Computed values

| formula | symmetry | theory | volume [Å³ per atom] |
|---|---|---|---|
| cubic TiNbMo2 intermetallic | Fm-3m | PBE | 16.3 |
| HfSnO4 | Pnc2 | SevenNet-0 (machine-learned potential) | 12.4 |
| cubic Au3Bi intermetallic | Fm-3m | PBEsol | 19.9 |
| cubic cesium potassium oxide (CsKO) | F-43m | LDA | 23.9 |